Computed values

In<sub>2</sub>GaTe<sub>2</sub>Se in Immm, orthorhombic, at 3 GPa by r2SCAN -> longest distance from Se to its first shell of neighbours 2.992 Å, change in volume -5.138 %